DFT results

DFT-r2SCAN gives InFeRuNb (F-43m) a bulk modulus of 217 GPa.
SevenNet-l3i5 (machine-learned potential) predicts that NiCo4Fe4Re (P4mm) (remark: doubtful: it relaxed to a cell whose proportions differ from the given one's by over 8%) has a bulk modulus of 234 GPa.
PET-OMAD-S (machine-learned potential) predicts that ZnCuSrAs2 (C2) has a bulk modulus of 61 GPa.
SevenNet-l3i5 (machine-learned potential) predicts that MgCa2AsN (P4/mmm) has a bulk modulus of 59 GPa.
PET-MAD-S 1.6 (machine-learned potential) predicts that KInSe (Cmcm) has a bulk modulus of 27 GPa.
MACE-MPA-0 (machine-learned potential) gives CuRu3 (Pmm2) a bulk modulus of 271 GPa.
DFT-r2SCAN predicts that Cu2Ag2Pd3 (C2/m) has a bulk modulus of 150 GPa.
PET-OMat-S (machine-learned potential) predicts that AlAuS2 (P4_2/m) has a bulk modulus of 7 GPa.
PET-MAD-S 1.6 (machine-learned potential) predicts that Rh3W (Pm-3m) has a bulk modulus of 257 GPa.
GFN1-xTB (tight binding) gives In5P2As3 (I-4m2) a bulk modulus of 58 GPa.
EAM (force field) gives Ni2Pd2Co (I4mm) a bulk modulus of 160 GPa.
Measurements on TiC (cubic, Fm-3m) find a bulk modulus of 242 GPa (polycrystal, 293 K). GFN1-xTB (tight binding) predicts that zincblende titanium carbide (F-43m) has a bulk modulus of 184 GPa.
DFT-PBEsol gives RaO (P63/mmc) a bulk modulus of 69 GPa.
DFT-PBEsol predicts that Sn2CaS3 (P-3m1) has a bulk modulus of 62 GPa.
DFT-PBEsol gives FeMnF6 (R-3) (cell parameters taken from MnNiF6) a bulk modulus of 36 GPa.
PET-OMat-S (machine-learned potential) gives PdRh2Ir4Cr (P-4m2) a bulk modulus of 273 GPa.
MACE-MPA-0 (machine-learned potential) predicts that AlFe2Si (P4/mmm) has a bulk modulus of 226 GPa.
PET-OMat-S (machine-learned potential) gives InCoMn (I4mm) a bulk modulus of 110 GPa.
rVV10 predicts that C3H9IPb (P2_1/m) has a bulk modulus of 10 GPa.
PET-OMAD-S (machine-learned potential) predicts that Pt4RhSc5 (P4/mmm) has a bulk modulus of 138 GPa.
DFT-r2SCAN predicts that MnIrCoPb (F-43m) (on the lattice of MnIrCoGe) has a bulk modulus of 370 GPa.
SevenNet-0+D3(BJ) (machine-learned potential) gives Zn2Cd3Se5 (Imm2) a bulk modulus of 55 GPa.
DFT-PBEsol gives Ag4Nb (I4/m) a bulk modulus of 142 GPa.
PET-OMat-S (machine-learned potential) gives PdNi2CoGe4 (Pm) a bulk modulus of 136 GPa.
PET-OMat-S (machine-learned potential) gives VGeO4 (Pmmn) a bulk modulus of 219 GPa.
PET-OMAD-S (machine-learned potential) predicts that MoZr2Ge2 (P4/mbm) has a bulk modulus of 155 GPa.
DFT-r2SCAN predicts that lanthanum scandate (LaScO3) (Imma) has a bulk modulus of 162 GPa.
PET-OMat-S (machine-learned potential) gives Ni2IrCoSi4 (Pmm2) a bulk modulus of 194 GPa.
DFT-r2SCAN gives Ni3Ru4Rh (P2/m) a bulk modulus of 281 GPa.
PET-OMAD-S (machine-learned potential) gives Zr3HfP4 (P-3m1) (P-3m1 atomic arrangement with 20% mixed pairs) a bulk modulus of 139 GPa.
DFT-HSE06 predicts that Ga4RhLaSi2 (P4/mmm) (cell parameters taken from LaRhAl4Si2) has a bulk modulus of 106 GPa.
PET-OMat-S (machine-learned potential) predicts that Co8Ag (I4/mmm) has a bulk modulus of 163 GPa.